r²SCAN+D3(BJ) gives C₂H₄N₂S₂ in P2₁/c (P = 2 GPa) a maximum first-shell N–neighbour separation r_max of 1.032 Å and a relative change in volume ΔV/V0 of -10.61 %.

r2SCAN predicts that YSc₂Hf₃N₆ in C2/m ((010) plane strained biaxially by +2%) has a maximum first-shell N–neighbour separation r_max of 2.412 Å and a perpendicular strain ε⊥ along the (010) normal of -0.976 %.

r²SCAN+D3(BJ) gives C₆H₅FN₂ in P-1 (P = 1.5 GPa) a maximum first-shell N–neighbour separation r_max of 1.431 Å and a relative change in volume ΔV/V0 of -9.014 %.

HSE06+D3 gives C₈H₆N₂O₂S₄ in P-1 a maximum first-shell N–neighbour separation r_max of 1.447 Å.

r²SCAN+D3(BJ) gives C₆N₆O₃ in P2₁ (P = 4 GPa) a maximum first-shell N–neighbour separation r_max of 1.379 Å and a relative change in volume ΔV/V0 of -16.47 %.

r²SCAN+rVV10 gives C₂₆H₁₈N₄Ni in Cmc2₁ (P = 2 GPa) a maximum first-shell N–neighbour separation r_max of 1.395 Å and a relative change in volume ΔV/V0 of -9.049 %.

r²SCAN+D3(BJ) gives C36H22Br3N10 in P-1 a maximum first-shell N–neighbour separation r_max of 1.470 Å.

r²SCAN+D3(BJ) predicts that C₇H₁₃Cl₂N in P2₁2₁2₁ (P = 2 GPa) has a maximum first-shell N–neighbour separation r_max of 1.059 Å and a relative change in volume ΔV/V0 of -10.64 %.

r²SCAN+D3(BJ) gives C₆H₂₂Br₄N₂Sn in P-1 (P = 2 GPa) a maximum first-shell N–neighbour separation r_max of 1.034 Å and a relative change in volume ΔV/V0 of -10.57 %.

HSE06 predicts that Ca₄N₂Se in Cmcm has a maximum first-shell N–neighbour separation r_max of 2.646 Å.

r2SCAN predicts that Sc3InN4 in C2/c (+3% biaxial strain in the (001) plane) has a maximum first-shell N–neighbour separation r_max of 2.369 Å and a perpendicular strain ε⊥ along the (001) normal of -1.355 %.

r2SCAN gives Hf₃GeN in Cmcm a maximum first-shell N–neighbour separation r_max of 2.284 Å.

HSE06+D3 gives C₂Cl₄N₃P in Cmcm a maximum first-shell N–neighbour separation r_max of 1.332 Å.

PBEsol predicts that ZrNbVN₃ in Imm2 ((001) plane strained biaxially by -0.8%) has a maximum first-shell N–neighbour separation r_max of 2.261 Å and a perpendicular strain ε⊥ along the (001) normal of 0.830 %.

r²SCAN+D3(BJ) gives C₇H₇NO₃S in P-1 (P = 6 GPa) a maximum first-shell N–neighbour separation r_max of 1.230 Å and a relative change in volume ΔV/V0 of -18.70 %.

r2SCAN predicts that In2B2NAs3 in Amm2 has a maximum first-shell N–neighbour separation r_max of 1.493 Å.